DFT results

r2SCAN gives a near-interface Ge dangling-bond defect backed by one Ge and two Si at SiO2 on relaxed Si0.25Ge0.75(001) (1.4 Å into the Si0.25Ge0.75 from interface 1, total charge 0, reaction: Ge• + NH3 → Ge-NH2 + H) (remark: one path at one site in one model; the released atom ends up bonded, not free; an end point may not be fully relaxed; the path dips below its start; not checked against measurements) an energy of the initial state relative to the neutral dangling bond alone and NH3 in the gas of 0.15 eV.